| compound | space group | system | functional | remark | result |
|---|---|---|---|---|---|
| gallium arsenide (GaAs) | P-3m1 | substitutional Zn on the Ga site (ZnGa), site fraction 1/18 | r²SCAN | - | N(E) within ~0.4 eV of E<sub>F</sub> 0.438 states/eV per atom |
| 312 MAX phase Ti<sub>3</sub>C<sub>2</sub>Ge | - | - | GGA-PBE | - | N(E) within ~0.4 eV of E<sub>F</sub> 0.297 states/eV per atom |
| Na<sub>2</sub>K<sub>2</sub>HCl<sub>3</sub> | I4/mmm | - | RPBE | - | heat of formation -1.36 eV atom⁻¹ |
| MgPbO3 | R3c | Ag substituting for Mg, 25% Ag | HSE | doubtful: the step to a band edge, which was taken from another method's bands, may not hold here | calculated largest gap near E<sub>F</sub> 0.758 eV |
| YSc<sub>4</sub>N<sub>5</sub> | C2/m | (1 0 0)-oriented surface, d<sub>slab</sub> = 9.4 Å | PET-OMat-S+D3(BJ) (machine-learned potential) | - | specific surface energy 3.30 J/m2 |
| TiZrCN | P4/mmm | (1 1 0)-oriented surface, d<sub>slab</sub> = 9.0 Å | r2SCAN+rVV10 | doubtful: it includes the strain energy of another functional's geometry | specific surface energy 1.57 J/m2 |
| ordered Ga<sub>0.5</sub>Al<sub>0.5</sub>P<sub>0.75</sub>As<sub>0.25</sub> | Cm | (0 1 0)-oriented surface, d<sub>slab</sub> = 7.9 Å | GGA-PBE | - | ionization potential (IP) 5.47 eV |
| Pt<sub>2</sub>AgZn | P4/mmm | (1 1 0)-oriented surface, d<sub>slab</sub> = 6.1 Å | PET-MAD-S 1.6 (machine-learned potential) | - | specific surface energy 1.60 J/m2 |
| Au<sub>5</sub>CoSn<sub>6</sub> | P-3m1 | neutral vacant Au site (VAu) (site 3 of 3), 36 atoms per supercell, pure elements as reference | r²SCAN | - | defect formation energy 0.96 eV |
| L11 NiCu | R-3m | (10-10)-oriented surface, d<sub>slab</sub> = 3.6 Å | GGA-PBEsol | - | work function φ 4.93 eV |
| ordered In<sub>0.6</sub>Al<sub>0.2</sub>Ga<sub>0.2</sub>As | Cm | - | PET-OMAD-S+D3(BJ) (machine-learned potential) | - | K<sub>0</sub> 63 GPa |
| silica (SiO<sub>2</sub>) | - | thin film exposing the (001) face, ~9 Å thick, outermost O replaced by S | GGA-PBE | doubtful | geometric thickness (center to center of the outermost atoms) 9.563 angstrom |